First-principles data

| Compound | Theory | Remark | Standard deviation over samples of the transition level (+1/-1, between each charge's most stable site) [eV] |
|---|---|---|---|
| H interstitial in amorphous InGaZnO$_{4}$ | HISS | a learned potential made the glass; not checked against measurements; some of its traps are shallow in r2SCAN, and may ionise in a larger cell | 0.20 |